DFT results

HSE06+BSE predicts that LiAl2NbO6 (R3) has a lowest direct exciton binding energy of 1.128 eV, a lowest bright exciton energy of 4.162 eV and an index of refraction n at a wavelength of 589 nm accounting for electron-hole attraction of 2.112.
DFT (PBEsol) gives rhombohedral ordered Cd0.5Hg0.25Zn0.25S (R3m, rhombohedral) (+2% uniaxial deformation along [1-100]) an E(ε) − E(0) of 1.561 meV atom⁻¹ and a uniaxial normal stress (compression negative) of 1.087 GPa.
r2SCAN meta-GGA predicts that trigonal V6N2O (P-31m, trigonal) has a density ρ of 6.175 g/cm^3, an average nearest-neighbor distance of 1.998 Å, a unit-cell parameter a of 4.936 Å, a c-axis lattice parameter of 4.457 Å and an average of the 3 shortest interatomic distances from the V site of 2.008 Å.
DFT-LDA predicts that monoclinic ordered Hf0.5Zr0.5V5 (C2/m, monoclinic) (+0.8% equibiaxial strain in (001)) has an electronic DOS in a window of about ±0.4 eV centered on the Fermi energy of 1.646 states/eV per atom.
PET-OMat-S (machine-learned potential) predicts that tetragonal PdCo2Ni (P4mm, tetragonal) has a ΔHf of 0.03 eV/atom.
WC predicts that orthorhombic CuPtCo (Imm2, orthorhombic) has an electronic DOS in a window of about ±0.2 eV centered on the Fermi energy of 1.030 states/eV per atom, an average Fermi velocity of 2.910 10⁵ m/s, a spin polarization near the Fermi level of -67.98 % and a largest on-site spin moment of 1.806 μ_B.
r2SCAN meta-GGA gives tetragonal ordered Ga0.8Al0.2P (I-4, tetragonal) (remark: doubtful) an electron effective mass m* of 0.33 mₑ.
MACE-MPA-0 (machine-learned potential) predicts that cubic FeMn2Ge (F-43m, cubic) has an arithmetic mean of the Voigt and Reuss shear moduli of 70.44 GPa, a modulus of elasticity (Hill average) of 180.6 GPa, a second-order elastic constant C11 of 178.6 GPa, a second-order elastic constant C12 of 117.3 GPa, a second-order elastic constant C44 of 121.7 GPa and a Voigt-Reuss-Hill Poisson ratio ν_VRH of 0.282.
WC gives tetragonal SnCuBa (P4/nmm, tetragonal) (in the unit cell of CaCuSn) (remark: doubtful) an electronic DOS in a window of about ±0.2 eV centered on the Fermi energy of 0.487 states/eV per atom.
DFT (PBEsol) predicts that tetragonal CdPt3 (P4/mmm, tetragonal) has a Debye temperature (elastic) of 248.1 K.
TPSS predicts that tetragonal InIr2Hf (P4/mmm, tetragonal) has a ΔHf of -0.61 eV/atom.
DFT (PBEsol) gives orthorhombic ordered In0.8Al0.2P0.8As0.2 (Imm2, orthorhombic) (-1.5% equibiaxial strain in (010)) (remark: without LO-TO splitting) a highest Γ-point phonon frequency of 408 1/cm.
DFT-LDA gives tetragonal HgRh2Nb (I4/mmm, tetragonal) (+2% equibiaxial strain in (001)) a mean atomic volume of 15.6 Å3/atom.
HSE06 hybrid DFT predicts that cubic ZnPdRhAl (F-43m, cubic) has a ΔHf of -0.95 eV/atom.
DFT-LDA gives GaBi3Se3Te3 (Pm) (remark: without LO-TO splitting) a highest Γ-point phonon frequency of 188 1/cm.
PET-OMAD-S (machine-learned potential) gives rhombohedral AlB4P3As2 (R3m, rhombohedral) an arithmetic mean of the Voigt and Reuss shear moduli of 84.84 GPa, a modulus of elasticity (Hill average) of 206.9 GPa, a second-order elastic constant C11 of 235.7 GPa, a second-order elastic constant C12 of 58.31 GPa, a second-order elastic constant C13 of 55.28 GPa and a second-order elastic constant C33 of 302.9 GPa.